Simulation summary

DFT-r2SCAN predicts that As3Fe2Ti4 [Amm2] has an elastic shear modulus of 86 GPa and a Young's modulus of 216 GPa. r2SCAN+U gives CrO6Tm3 [R-3] an elastic shear modulus of 75 GPa and a Young's modulus of 196 GPa. DFT-r2SCAN gives Sc5Se4S [I4/m] an elastic shear modulus of 48 GPa and a Young's modulus of 122 GPa. DFT-r2SCAN predicts that Hf2N3Rb [I4/mmm] has an elastic shear modulus of 72 GPa and a Young's modulus of 187 GPa. r2SCAN+rVV10 gives Pd3S8 [R-3] an elastic shear modulus of 23 GPa and a Young's modulus of 64 GPa. r2SCAN+rVV10 predicts that F6GaV [R-3] has an elastic shear modulus of 46 GPa and a Young's modulus of 102 GPa. DFT-r2SCAN gives RhSm [Pm-3m] an elastic shear modulus of 21 GPa and a Young's modulus of 60 GPa. DFT-r2SCAN gives ErFO [R-3m] an elastic shear modulus of 74 GPa and a Young's modulus of 191 GPa.